Calculated properties

[r²SCAN] Ni₅SiBi (P4/mmm): Fermi-level density of states = 0.49 per eV per atom
[r²SCAN] ordered Ba₀.₅Sr₀.₅Ge (Pmc2₁): Fermi-level density of states = 0.24 per eV per atom
[r²SCAN] Cu₂Zn₃Ga (C2/m): Fermi-level density of states = 0.19 per eV per atom
[r²SCAN] Ta₂PdS₅ (C2/m): Fermi-level density of states = 0.31 per eV per atom
[r²SCAN] Fe3Ni12Si (P4/mmm): Fermi-level density of states = 0.61 per eV per atom
[r²SCAN] Ti₉Cr₄Ni (P6₃/mmc): Fermi-level density of states = 0.95 per eV per atom
[r²SCAN] La6Ru2Ag (C2/m): Fermi-level density of states = 0.72 per eV per atom
[r²SCAN] Ir₂ZnB (Cmcm): Fermi-level density of states = 0.32 per eV per atom
[r²SCAN+rVV10] TaS₂ (C2/m): Fermi-level density of states = 0.38 per eV per atom
[r²SCAN] Mo6Cr7 (R-3m): Fermi-level density of states = 1.05 per eV per atom
[r²SCAN] Ti3VNi12 (P4/mmm): Fermi-level density of states = 0.27 per eV per atom
[r²SCAN] Y2Au2Ga3 (C2/m): Fermi-level density of states = 0.30 per eV per atom
[r²SCAN] TiNiIr (P6₃/mmc): Fermi-level density of states = 0.60 per eV per atom
[r²SCAN] YCo₅Ga₇ (Imm2): Fermi-level density of states = 0.44 per eV per atom
[r²SCAN] PdCu3N (Pm-3m): Fermi-level density of states = 0.058 per eV per atom
[r²SCAN] CaPt₄Sb₂ (P4₂/mnm): Fermi-level density of states = 0.42 per eV per atom